DFT results

Calculations on Re_Hf in monoclinic HfO2 (P21/c) (net spin 3 μB at charge -2 and 2 μB at charge -3, in a metastable form at charge -3) with HISS (remark: one charge is never the lowest (negative U); the spin is unsure; the host also self-traps holes; such values missed their lab check) yield a photoluminescence linewidth at 0 K for recombination of a valence-band hole with the defect in charge state -3 of 0.49 eV.